Calculations on NiAlGe in F-43m, No. 216 (P = 12 GPa) with PBEsol yield a density of states within about 0.2 eV of the Fermi level of 0.317 states/eV per atom and a mean Fermi velocity of 9.364 10⁵ m/s.

With PET-MAD-S 1.6 (machine-learned potential), we obtain for Sb2GeS in I-42d, No. 122 a formation energy of 0.3 eV per atom.

Calculations on NaLiAg2HfS4 in P-42m, No. 111 (under biaxial strain of +2% in the (001) plane) with r2SCAN yield a strain normal to the (001) plane of -1.115 %.

With OFR2, we obtain for Hf2Zr2CN3 in Pmm2, No. 25 (remark: doubtful: it includes the strain energy of another functional's geometry) a formation energy of -1.8 eV per atom.

With AM05+SOC, we obtain for Cu2Ag in Fd-3m (on the lattice of Cu2In) a density of states within about 0.2 eV of the Fermi level of 0.338 states/eV per atom.

Calculations on Y2Pt2Au in Immm, No. 71 with BEEF-vdW yield a formation energy of -1.1 eV per atom.

Calculations on Sc3Zr in P4/mmm, No. 123 with PBEsol yield a bulk modulus of 63 GPa.

Calculations on GaB2P3 in P3m1, No. 156 with WC yield a lowest optical phonon at the zone centre (negative if imaginary) of 99.13 cm⁻¹.

Calculations on 2H-WS2 in P63/mmc, No. 194 (uniaxial strain ∥ [1-100]: +2%, transverse dimensions constant) with r2SCAN+D3(BJ) yield an energy relative to the unstrained cell of 5.397 meV/atom and a uniaxial stress, positive in tension of 4.836 GPa.

Calculations on Pt3InC in Pm-3m with PBEsol yield a formation energy of 0.2 eV per atom.

With r2SCAN, we obtain for SnGe2Si5 in Pmm2, No. 25 a lowest optical phonon at the zone centre (negative if imaginary) of 74.64 cm⁻¹.

With r2SCAN-L, we obtain for HfTa2NbC4 in Pmm2 a formation energy of -0.8 eV per atom.